Computed values

When the gas-phase dissociative ionization e⁻ + SiMe3(acac) → SiMe2(acac) + CH3⁺ + 2 e⁻ (acac: acetylacetonato) is calculated with r2SCAN-D4//ωB97X-D3(BJ) (remark: not checked against measurements), the thermochemical threshold energy at 0 K is 11.68 eV.

We ran ωB97M-V//ωB97X-D3(BJ) on the electron-induced loss of a singly charged bromine cation from gas-phase SOBr leaving neutral SO and 2 free electrons (remark: not checked against measurements) and found that its thermochemical threshold energy at 0 K is 13.44 eV.

We ran ωB97M-V//ωB97X-D3(BJ) on the electron-attachment-induced fragmentation of vapor-phase AsFBr2 into AsFBr⁻ and neutral Br (remark: not checked against measurements; a ground state's spin is unsure) and found that its thermochemical threshold energy at 0 K is 1.03 eV.

When the electron-induced loss of a singly charged chlorine cation from gas-phase ScCl2 leaving neutral ScCl and 2 free electrons is calculated with B2GP-PLYP-D3(BJ)//ωB97X-D3(BJ) (remark: not checked against measurements; a ground state's spin is unsure), the thermochemical threshold energy at 0 K is 17.84 eV.